Simulation summary

RbSnSb (R3m), on the lattice of RbSnAs
functional: WC
calculated Eg^dir: 0.981 eV